First-principles data

At the r2SCAN meta-GGA level, La3Pt2Zn2Si4 (lanthanum platinum zinc silicide) (Immm, orthorhombic) shows an absorption of a small sphere in water (400 to 700 nm) of 14 μm²/μm³ and an absorption of a small sphere in water (700 to 1350 nm) of 7.0 μm²/μm³.

At the r2SCAN meta-GGA level, MnRu2Zn intermetallic (P4/mmm, tetragonal) shows an absorption of a small sphere in water (400 to 700 nm) of 12 μm²/μm³ and an absorption of a small sphere in water (700 to 1350 nm) of 3.2 μm²/μm³.

At the r2SCAN meta-GGA level, Ba5LaO6 (barium lanthanum oxide) (C2/m, monoclinic) shows an absorption of a small sphere in water (400 to 700 nm) of 1.2 μm²/μm³ and an absorption of a small sphere in water (700 to 1350 nm) of 28 μm²/μm³.

According to r2SCAN meta-GGA, Cu5In (P-62m) has an absorption of a small sphere in water (400 to 700 nm) of 28 μm²/μm³ and an absorption of a small sphere in water (700 to 1350 nm) of 1.5 μm²/μm³.

At the r2SCAN+rVV10 level, Y4RuTe3 (yttrium ruthenium telluride) (Cmmm, orthorhombic) shows an absorption of a small sphere in water (400 to 700 nm) of 11 μm²/μm³ and an absorption of a small sphere in water (700 to 1350 nm) of 7.4 μm²/μm³.

At the r2SCAN meta-GGA level, YbH2 (Fm-3m) shows an absorption of a small sphere in water (400 to 700 nm) of 15 μm²/μm³ and an absorption of a small sphere in water (700 to 1350 nm) of 31 μm²/μm³.

At the r2SCAN meta-GGA level, Hf4CuP (hafnium copper phosphide) (P4/mcc, tetragonal) shows an absorption of a small sphere in water (400 to 700 nm) of 16 μm²/μm³ and an absorption of a small sphere in water (700 to 1350 nm) of 5.1 μm²/μm³.

At the r2SCAN meta-GGA level, V5Mo2 (C2/m) shows an absorption of a small sphere in water (400 to 700 nm) of 10 μm²/μm³ and an absorption of a small sphere in water (700 to 1350 nm) of 4.1 μm²/μm³.

At the r2SCAN meta-GGA level, Zr6RhBi (Pm-3) shows an absorption of a small sphere in water (400 to 700 nm) of 17 μm²/μm³ and an absorption of a small sphere in water (700 to 1350 nm) of 2.8 μm²/μm³.

At the r2SCAN meta-GGA level, MgIrIn intermetallic (P42/mmc, tetragonal) shows an absorption of a small sphere in water (400 to 700 nm) of 31 μm²/μm³ and an absorption of a small sphere in water (700 to 1350 nm) of 8.7 μm²/μm³.

According to r2SCAN+rVV10, ZrNbSe4 (zirconium niobium selenide) (C2/m, monoclinic) has an absorption of a small sphere in water (400 to 700 nm) of 17 μm²/μm³ and an absorption of a small sphere in water (700 to 1350 nm) of 7.0 μm²/μm³.

At the r2SCAN meta-GGA level, Au2Ge3 (gold germanide) (P63/mmc, hexagonal) shows an absorption of a small sphere in water (400 to 700 nm) of 12 μm²/μm³ and an absorption of a small sphere in water (700 to 1350 nm) of 2.7 μm²/μm³.